Simulation summary

With DFT-PBEsol, we obtain for Ir1 Pt1 (R-3m, no. 166) (2/2 superlattice) a density of 22.09 g/cm^3, an average nearest-neighbor distance ⟨dNN⟩ of 2.696 Å, a length of lattice vector a of 2.741 Å, a length of lattice vector c of 26.84 Å, an avg. distance from Pt to its 12 NNs of 2.760 Å and an avg. distance from Ir to its 12 NNs of 2.721 Å.

With DFT (r2SCAN), we obtain for Nb1 S4 Se4 Ta1 W2 (Pm, no. 6) (1/1 superlattice) an electronic density of states near the Fermi level (within about 0.4 eV) of 0.393 states/eV per atom.